Computed values

formula, case, functional, remark, density of states within about 0.4 eV of the Fermi level [states/eV per atom]
rhombohedral nickel carbide, "Cl atom occupying a C lattice site, 1 of 8 replaced", rVV10, "doubtful: the average over energy may be far from the value at the Fermi level itself, and can even change the other way", 0.650